Calculated properties

| Formula | Space group | Method | Result |
|---|---|---|---|
| hexagonal Hf6Si2P | P-62m | r²SCAN | shear modulus of elasticity 92.9 GPa; E-modulus 231 GPa; Poisson coefficient 0.25; density 11.6 g/cm^3; bulk modulus B 151 GPa; universal anisotropy index A^U 0.21 |
| monoclinic C7H5Br2O2Re | P21/m | HSE06 | calculated E_g^dir 2.87 eV; calculated band gap including spin-orbit coupling 2.57 eV; calculated lowest direct bandgap including spin-orbit interaction 2.84 eV |
| trigonal intermetallic MnPd3Cu2 | P-3m1 | r²SCAN | electronic DOS at the Fermi energy 0.24 per eV per atom |
| monoclinic calcium titanium vanadium oxide (Ca2TiVO6) | P21/m | r2SCAN+U | V_zz(Ti) 2.66 ×10²¹ V/m²; Ti quadrupolar asymmetry parameter η_Q 0.44; Ti NQCC (absolute value) 15.9 MHz; highest nuclear quadrupole resonance frequency of titanium 3.33 MHz; V_zz(V) 7.18 ×10²¹ V/m²; V quadrupolar asymmetry parameter η_Q 0.38 |
| YMgInTe3 | Cmcm | r2SCAN+rVV10 shifted to the HSE06 gap | long-wavelength refractive index 2.97; electronic dielectric constant 8.82; refractive index at a wavelength of 589 nm 3.49; birefringence Δn at long wavelengths 0.093; optical birefringence at 589 nm 0.145; absorption threshold for vertical transitions at α = 1 μm⁻¹ 2.34 eV |
| orthorhombic intermetallic YPd2Ga | Pnma | r²SCAN | reflectance at a wavelength of 450 nm 49 %; reflectance at a wavelength of 550 nm 50 %; reflectance at a wavelength of 633 nm 56 %; reflectance at a wavelength of 650 nm 56 % |
| tetragonal intermetallic Ta2FeIr9 | P4/mmm | r²SCAN | Ta 5d contribution to N(E_F) in states per eV per Ta atom 0.20; Fe 3d contribution to N(E_F) in states per eV per Fe atom 0.31; Ir 5d contribution to N(E_F) in states per eV per Ir atom 0.54 |
| trigonal intermetallic Sc3AgZn8 | P3m1 | r²SCAN | perceptual lightness L* 80; CIELAB a* 4; CIE b* 5; C* (CIELAB color) 6 |
| monoclinic ordered BaTe0.75S0.25 | P2/c | r2SCAN+rVV10 | average Bader volume per Ba atom 29.4 Å^3; average Bader volume per Te atom 54.7 Å^3; average Bader volume per S atom 41.8 Å^3 |
| orthorhombic intermetallic TaRhPd | Cmcm | r²SCAN | ⟨ε_2^inter⟩ (800–2500 nm) 25 |
| triclinic CuCd2As2O8 | P-1 | HSE06 | calculated band gap E_g 3.6 eV |
| Sr2AgZn3Si4 | P-4m2 | r²SCAN | ε″ (interband, 0.5 eV) 48; ε″ (interband, 0.75 eV) 30; ε″ (interband, 1 eV) 20; ε″ (interband, 1.25 eV) 13; ε″ (interband, 1.5 eV) 13; ε″ (interband, 2 eV) 15 |
| PbMnIn2Br6 | P21/c | r2SCAN+U+rVV10 | calculated band gap E_g 2.5 eV |
| tetragonal manganese silicide (Mn5Si3) | I4mm | r²SCAN | electronic DOS at the Fermi energy 0.61 per eV per atom |
| orthorhombic intermetallic Y2FeCo2 | Immm | r²SCAN | ρλ product along the least favorable axis 25.3 ×10⁻¹⁶ Ω m² |
| monoclinic intermetallic Au5Zn | C2/m | r²SCAN | optical absorption per unit volume of a small spherical particle in water between 400 and 700 nm 30 μm²/μm³; optical absorption per unit volume of a small spherical particle in water between 700 and 1350 nm 1.2 μm²/μm³ |